GGA-PBEsol predicts that YFeSn (P4/nmm) (same cell size and shape as YFeGe) has an average nearest-neighbour interatomic distance of 2.606 Å and a ⟨d⟩ from the Sn site to its 4 NNs of 2.489 Å.

r²SCAN gives Cr₃Re₄ (I4/mmm) (under +0.75% shear between [100] and [001]) an average nearest-neighbour interatomic distance of 2.530 Å, a shortest center-to-vertex distance in the Re coordination polyhedron of 2.552 Å and a first-shell Re bond distance (max.) of 3.188 Å.

r2SCAN+rVV10 predicts that ordered CGe₀.₅Si₀.₅ (R3m) (-3% biaxial strain in (0001), no Poisson relaxation) has an average nearest-neighbour interatomic distance of 1.830 Å, a shortest center-to-vertex distance in the Si coordination polyhedron of 1.781 Å and a first-shell Si bond distance (max.) of 1.832 Å.

r2SCAN+D3(BJ) gives W₃SeS (Cmcm) (same cell size and shape as Nb₃SeS) an average nearest-neighbour interatomic distance of 2.569 Å and an average W-site bond length (first coordination sphere) of 2.699 Å.

GGA-PBEsol predicts that Ta₃Zn (Pm3̄n) (same cell size and shape as Ta₃Au) has an average nearest-neighbour interatomic distance of 2.665 Å and a ⟨d⟩ from the Zn site to its 12 NNs of 2.894 Å.

GGA-PBEsol predicts that V3Fe4 (I4/mmm) (+2% biaxial strain in the (001) plane, other dimensions held) (remark: doubtful) has an average nearest-neighbour interatomic distance of 2.479 Å, a shortest center-to-vertex distance in the Fe coordination polyhedron of 2.474 Å and a first-shell Fe bond distance (max.) of 2.935 Å.

r²SCAN predicts that Pd₂Pt₂Ni₃ (Cmmm) (same cell size and shape as Co₂Pt₂Ni₃) has an average nearest-neighbour interatomic distance of 2.331 Å and a ⟨d⟩ from the Pd site to its 11 NNs of 2.644 Å.

r²SCAN predicts that MgCdCu₃Sn (P6₃mc) (same cell size and shape as MgCdCu₃Ga) has an average nearest-neighbour interatomic distance of 2.554 Å and a ⟨d⟩ from the Sn site to its 6 NNs of 2.505 Å.

r2SCAN+rVV10 predicts that Nb₂MoReSe₈ (P3m1) (same cell size and shape as Nb₂MoReS₈) has an average nearest-neighbour interatomic distance of 2.523 Å and a ⟨d⟩ from the Se site to its 3 NNs of 2.524 Å.

r²SCAN predicts that HfZr₂N (Cmc2₁) (-4.5% biaxial strain in (010), no Poisson relaxation) has an average nearest-neighbour interatomic distance of 2.194 Å, a shortest center-to-vertex distance in the N coordination polyhedron of 2.146 Å and a first-shell N bond distance (max.) of 2.301 Å.

r²SCAN predicts that Ta₅Nb₄ (I4/mmm) (+3% [001] uniaxial strain, lateral dimensions fixed) has an average nearest-neighbour interatomic distance of 2.879 Å, a shortest center-to-vertex distance in the Nb coordination polyhedron of 2.863 Å and a first-shell Nb bond distance (max.) of 2.905 Å.

r²SCAN predicts that Ta5Rh (Cmmm) (+3% uniaxial strain along [100], other dimensions held) has an average nearest-neighbour interatomic distance of 2.808 Å, a shortest center-to-vertex distance in the Ta coordination polyhedron of 2.788 Å and a first-shell Ta bond distance (max.) of 3.375 Å.